Simulation summary

## a Si dangling bond (backed by one Ge, one O and one Si) near the interface of HfO2/SiO2 on Si0.5Ge0.5(001) strained to Si, 0.7 Å into the Si0.5Ge0.5 from interface 1, the upper (001) face of Si0.5Ge0.5 against SiO2, total charge +1, reaction: Si-H → bare Si + H in a nearby bond
HISS results
remark: one path at one site in one model; the same calculation in HSE06 missed its lab check
energy of the transition state relative to the neutral passivated site alone and a hole at the valence edge of Si0.5Ge0.5: 3.06 eV
energy of the final state relative to the neutral passivated site alone and a hole at the valence edge of Si0.5Ge0.5: 2.13 eV